DFT results

formula  case  method  remark  result
In-Ga-Zn oxide (amorphous, 1:4:1 metal atomic ratio)  Ga atom (bonded to 5 O; 2.83 Å from the defect) at an O vacancy holding one H (charge +1; as H on metal; the missing O was bonded to 3 Ga; nearest metals Ga at 1.8 Å, Ga at 2.3 Å, Ga at 2.8 Å, Ga at 3.0 Å and Ga at 3.1 Å)  HSE06 on r²SCAN geometries  such values missed their lab check; a learned potential made the glass  quadrupole coupling C_Q of ⁷¹Ga -15.6 MHz
SrSnO₃ (perovskite)  orthorhombic Pnma film, (001) epitaxy, isotropic in-plane strain +1%, pseudocubic axes b ≥ a  PBEsol on r²SCAN+rVV10 geometries  this method missed its lab check  optical permittivity along a 4.51; optical permittivity along b 4.51; optical permittivity along c 4.46
D022 Al₃Hf  -  RPBE + Boltzmann transport with electron-phonon scattering  the same calculation in r2SCAN missed its lab check on Hall coefficients for a constant mean free path  ordinary weak-field Hall coefficient at 295 K (negative if electron-like) (field along a) 0.173 ×10⁻¹⁰ m³/C; ordinary weak-field Hall coefficient at 295 K (negative if electron-like) (field along c) 1.63 ×10⁻¹⁰ m³/C; ordinary weak-field Hall coefficient at 295 K (negative if electron-like) (averaged over directions) 0.660 ×10⁻¹⁰ m³/C; phonon-limited Hall mobility at 295 K (from the means over directions) 6.3 cm²/(V s)
amorphous ternary oxide containing indium and zinc in a mole ratio of 1 to 3  Zn atom (neighbours O at 1.93, 1.95, 1.97 and 2.16 Å; nearest metal Zn at 2.98 Å; 2.23 Å from the defect) at interstitial H (charge +1; as a hydroxyl; nearest metals Zn at 2.2 Å, Zn at 2.3 Å, In at 2.7 Å, In at 2.8 Å and Zn at 2.9 Å)  r2SCAN meta-GGA  not checked against measurements; a learned potential made the glass; without the cell's charged background, about 0.2 eV higher per unit of positive charge; with the core hole its sign may differ  initial-state Zn 1s binding-energy shift (relative to its element's mean in the defect-free film) 0.01 eV; initial-state Zn 1s binding-energy shift (relative to the same atom without the defect) 0.34 eV